Computed values

Ba5V5O14 (barium vanadium oxide) in C2/m / r²SCAN+U (remark: has imaginary modes) / most negative phonon frequency -44 1/cm / maximum phonon frequency 921 1/cm / frequency of the uppermost LO branch as q → 0 912 1/cm
strontium molybdate (SrMoO4) in C2/m / r2SCAN (remark: has imaginary modes) / most negative phonon frequency -40 1/cm / maximum phonon frequency 978 1/cm / frequency of the uppermost LO branch as q → 0 978 1/cm
Ba2Co2PaO6 in R-3m / r²SCAN+U (remark: has imaginary modes) / most negative phonon frequency -153 1/cm / maximum phonon frequency 753 1/cm
Sr2Ru2O7 (strontium ruthenium oxide) in Fd-3m / r2SCAN (remark: has imaginary modes) / most negative phonon frequency -226 1/cm